HSE06+D3(BJ) run on ordered ZrS₁.₅Te₀.₅ in No. 156 finished: average volume per atom = 23 Å3/atom
PET-OMAD-S (machine-learned potential) run on Y5Mg in P-6m2 finished: lowest ω_opt(Γ) (< 0 if imaginary) = 37.86 cm-1
PBEsol run on TiTaCu in P4/nmm, at 3 GPa (remark: without LO-TO splitting) finished: top zone-centre optical mode = 267 cm-1
PBEsol run on ordered Sr₀.₇₅Ca₀.₂₅Se₂ in No. 3 finished: mh* (harmonic average over directions) = 0.922 m0, Voigt–Reuss–Hill shear modulus = 18.56 GPa, Young's modulus (Voigt–Reuss–Hill average) = 48.50 GPa, maximum phonon frequency at Γ (simulation cell) = 230.9 cm-1, mixing energy relative to SrSe₂ and CaSe₂ in the C2/c structure = 3.167 meV/atom, ν_VRH = 0.307
OFR2 run on ordered LaHg₀.₇₅Zn₀.₂₅ in No. 123, at a pressure of 8 GPa finished: electronic density of states near the Fermi level (within about 0.2 eV) = 0.897 states/eV per atom
r²SCAN+SOC run on LaFeGe₃ in No. 107 finished: electronic density of states near the Fermi level (within about 0.2 eV) = 0.487 states/eV per atom
HSE06 run on Ta₂NbAsSb₂ in No. 38 finished: lowest ω_opt(Γ) (< 0 if imaginary) = 101.0 cm-1
mBEEF run on Ni2PbO4 in Fd-3m (remark: doubtful: it includes the strain energy of another functional's geometry) finished: formation energy from the elements = -1.1 eV atom⁻¹
PBEsol run on ordered Sn₀.₂Si₀.₈C in No. 119 (remark: without LO-TO splitting) finished: top zone-centre optical mode = 876 cm-1
r2SCAN run on stannite-type Cu₂ZnSiTe₄, +1.2% (100) biaxial strain finished: calculated minimum vertical band gap = 0.512 eV [experimental value: unstrained Cu2ZnSiTe4 (stannite, I-42m): band gap = 1.47 eV (300 K, direct)]
MACE-MPA-0 (machine-learned potential) run on TiMoCN in No. 99 finished: average volume per atom = 10 Å3/atom
LDA run on Au₃Zn in No. 65, at the lattice parameters of Au₃Ag (remark: doubtful) finished: average band velocity magnitude at EF = 10.96 10⁵ m/s
SevenNet-0+D3(BJ) (machine-learned potential) run on Hf₂GeS₄Se₂ in No. 8 finished: lowest ω_opt(Γ) (< 0 if imaginary) = 52.81 cm-1
MACE-MPA-0 (machine-learned potential) run on Ti₇VC₄ in No. 160 finished: average volume per atom = 13 Å3/atom
HSEsol run on Ca2Cu2In in Immm finished: calculated bandgap = 0.0 eV
PBEsol run on CaNiGeH in No. 129 finished: 300 K lattice-scattering resistivity in the basal plane = 16.71 micro-ohm cm, e-ph resistivity at 300 K (I ∥ c) = 95.18 micro-ohm cm, λe-ph = 0.371, electron mean free path (EMFP) at 300 K = 7.446 nm
PBEsol run on Cs₂Ag₂HfS₄ in No. 21 finished: electron effective mass = 0.34 m0
HSE06 run on Ir₂CoNi in No. 119 (remark: doubtful: a missing or small moment may come from starting with too little spin, or none; without LO-TO splitting) finished: top zone-centre optical mode = 266 cm-1
PET-OMAD-S (machine-learned potential) run on HfTaNb₂C₂ in No. 156 finished: formation energy from the elements = -0.6 eV atom⁻¹
PBEsol run on cubic SrF2 in Fm-3m finished: Voigt–Reuss–Hill shear modulus = 34.46 GPa, Young's modulus (Voigt–Reuss–Hill average) = 89.43 GPa, elastic stiffness c11 = 125.5 GPa, elastic stiffness c12 = 47.79 GPa, elastic stiffness c44 = 31.79 GPa, ν_VRH = 0.298 [experimental value: shear modulus = 34.6 GPa (fluorite, single crystal), Young's modulus = 89 GPa, C11 = 124 GPa (cubic, single crystal, 298 K), C12 = 44.6 GPa (single crystal, 298 K, adiabatic), C44 = 30.4 GPa (single crystal), Poisson's ratio = 0.29 (cubic, polycrystal, 293 K)]
r2SCAN run on NbSi₄C₅ in No. 119 (remark: without LO-TO splitting) finished: top zone-centre optical mode = 869 cm-1
PBEsol run on RuAuZnSn in No. 216 finished: average volume per atom = 16 Å3/atom
PET-OMAD-S (machine-learned potential) run on barium selenide (BaSe) in No. 194 finished: Voigt–Reuss–Hill shear modulus = 17.39 GPa, Young's modulus (Voigt–Reuss–Hill average) = 45.08 GPa, elastic stiffness c11 = 52.52 GPa, elastic stiffness c12 = 30.73 GPa, elastic stiffness c13 = 20.17 GPa, elastic stiffness c33 = 87.68 GPa
PBEsol+U run on Rb2MnCl4Br2 in I4/mmm finished: highest spin magnetic moment among all atomic sites = 3.523 μ_B